First-principles data

According to mTASK, Na₂ThAs₂ [P3̄m1] (remark: doubtful) has a hole effective mass (harmonic mean over directions) of 1.177 m₀.

At the DFT-r2SCAN level, Nb₄Rh₄Bi₃Sb [P4̄3m] shows a unit-cell edge length a of 6.284 angstrom, a D_calc of 10.25 g cm⁻³ and an average nearest-neighbor distance of 2.685 angstrom.